First-principles data

Calculations on MoSCl [#216] with PBE yield a volume per atom of 19.6 Å^3/atom.
Calculations on SbI3Cl6 [C2/m] with HSEsol yield a volume per atom of 41.2 Å^3/atom.
With r²SCAN+rVV10, we obtain for CuLu₂TlS₄ [#10] an E_f of -1.63 eV atom⁻¹.
With r2SCAN, we obtain for Be₂NiNb [#166] a theoretical density of 6.40 g/cc, a formation energy with respect to competing phases of 78 meV per atom, a cohesive energy Ec of 4.97 eV atom⁻¹ and a density of states at the Fermi energy of 0.71 per eV per atom.
Calculations on Al₅Os₃ [#123] with r2SCAN yield a shear modulus G of 132.4 GPa and a modulus of elasticity in tension of 329 GPa.
With r2SCAN, we obtain for ordered Ba₀.₂₅Sr₀.₂₅Ca₀.₅ [#99] a volume per atom of 52.0 Å^3/atom.
With r2SCAN, we obtain for W₂BaCs₂O₈ [#166] a net magnetic moment μ of 0.00 μB/atom.
With r²SCAN+rVV10, we obtain for In₂Mg₂Se₅ [#5] a volume per atom of 27.9 Å^3/atom.